First-principles data

rhombohedral In3Te4 (R-3m) (scheme: MBD-FI, parts: layers) was studied in HSE06+TS (on r2SCAN+rVV10's structures), where its HSE06+TS exfoliation energy equals 20.68 meV/Å².

rhombohedral LaNi2Si (R-3m) was studied in r2SCAN, where its modulus of rigidity equals 28 GPa and its tensile modulus equals 78 GPa.

a (110)-oriented orthorhombic BiTiNbO6 surface (Pna2_1) (against: TiO2) was studied in r2SCAN+rVV10 (remark: about 0.7 eV more on a face of like energy), where its semilocal ionisation potential IP = E_vac − EV equals 5.80 eV and its semi-local DFT electron affinity (EA) equals 3.06 eV.

Within the study of doping limits (r2SCAN+rVV10, against HSE06's band edges), monoclinic Hg2CdTe3 (Cc) is found to have a p-type Fermi-level pinning energy above the valence-band maximum of -0.32 eV and an n-type dopability limit below the conduction-band minimum (CBM) of -0.43 eV.

Within r2SCAN, trigonal TiTcGa (P-3m1) is found to have a net spin moment of 0.06 μ_B/atom.

The (111) surface of vasilite (Pd16S7) was studied in r2SCAN, where its r2SCAN-calculated oxygen adsorption energy ΔE_O equals 1.32 eV, its r2SCAN Ead(CO) equals -1.61 eV and its ΔE(O*) − ΔE(CO*) computed with r2SCAN equals 2.927 eV.

Sn on Sb's site in Sb4Se3S3 (Pmc21) was studied in the study of a defect (r2SCAN+rVV10, against HSE06's band edges), where its defect formation energy at mid-gap under the most favorable growth conditions equals 0.42 eV.

Within a hydrogen-like model (on r2SCAN's band mass), Ga at the Be position (GaBe) in tetragonal BeZnSi2As4 (I-4) (remark: a hydrogen-like estimate) is found to have a HSE06 donor ionization energy of 0.04 eV and an ionisation energy of the defect's deepest level with respect to the nearer band edge (HSE06) of 0.04 eV.

Within HSE06, triclinic Zr7TiMo4O16(PO4)8 (P1) is found to have a computed minimum direct band gap of 4.59 eV, a computed Eg^SOC of 4.57 eV, a volumetric mass density of 3.28 g/cm3 and a signed distance to the hull of all other phases (positive above) of -1 meV atom⁻¹.

monoclinic Cu2HgSiTeS3 (Cm) was studied in HSE06, where its Nv*K* for holes (HSE06) equals 3.6, its hole mass mh along the lowest-mass direction with the HSE06 hybrid functional equals 0.40 m_0, its mh* in the heaviest direction (HSE06) equals 3.98 m_0, its minimum vertical separation between the two highest valence bands near the VBM (HSE06) equals 0.13 eV, its assured HSE06 complexity factor for holes equals 1.4 and its assured valence-band density of states effective mass at the HSE06 level equals 0.92 m_0.

cubic PbSi7 (P-43m) was studied in PBEsol, where its formation enthalpy equals 0.18 eV atom⁻¹.

Within r2SCAN+rVV10, monoclinic LaSbO4 (P2_1/c) is found to have a modulus of rigidity of 61 GPa and a tensile modulus of 162 GPa.

Within r2SCAN, Ti2GaC MAX phase (P63/mmc) is found to have a formation enthalpy of -0.85 eV atom⁻¹.

Within PBEsol, cubic YSc3O6 (Ia-3) is found to have a modulus of rigidity of 77 GPa and a tensile modulus of 200 GPa.

a (110)-oriented tetragonal ZnBeO2 surface (I-42d) was studied in r2SCAN+rVV10, where its surface formation energy equals 1.54 J/m^2.

hexagonal Sc6FeAs2 (P-62m) was studied in PBEsol, where its formation enthalpy equals -0.75 eV atom⁻¹.

Within PBEsol against the same mixture relaxed again, orthorhombic Ti2ZnN (Cmcm) (compare: mixture) is found to have an energy above the competing phase assemblage at the GGA-PBEsol level of -15 meV atom⁻¹.

Within r2SCAN+rVV10, alpha-Zn2V2O7 is found to have a formation enthalpy of -2.27 eV atom⁻¹.

Within B3LYP, tetragonal PbZn15Be16Se32 (I-4) is found to have a formation enthalpy of -0.92 eV atom⁻¹.

monoclinic MgPd8Zn2 (C2/m) was studied in r2SCAN, where its volumetric mass density equals 10.32 g/cm3, its signed distance to the hull of all other phases (positive above) equals 18 meV atom⁻¹, its cohesion energy equals 3.83 eV atom⁻¹ and its DOS at EF equals 0.45 per eV per atom.

orthorhombic MoIrSi (Pnma) was studied in r2SCAN, where its site magnetic moment (max.) equals 0.61 μB, its spontaneous magnetization equals 0.00 T, its magnitude of the spin polarisation P at the Fermi energy equals 0.00 % and its energy gain of the FM state over the most stable alternative spin configuration equals -10 meV per magnetic atom.

Within r2SCAN, tetragonal SrCdAl3 (I4mm) is found to have a current spin polarization P (majority minus minority) of 0.00 %, a smallest principal plasma frequency of 1.97 eV, a free-carrier plasma frequency along the direction where it is highest of 5.17 eV, a resistivity–MFP product of 25.1 10⁻¹⁶ Ω m², a resistivity × electron MFP, best axis of 18.2 10⁻¹⁶ Ω m² and a ρ × λ (worst-case axis) of 102.7 10⁻¹⁶ Ω m².

Within r2SCAN, a (210)-oriented cubic LuB12 surface (Fm-3m) is found to have a surface formation energy of 2.91 J/m^2.

Within r2SCAN, the (001) surface of Hf4Ru5In (P4/mmm) is found to have a r2SCAN Ead(H2O) of -0.27 eV, a r2SCAN Ead(NH3) of -0.33 eV and a H2O adsorption energy minus NH3 adsorption energy with the r2SCAN meta-GGA functional of 0.061 eV.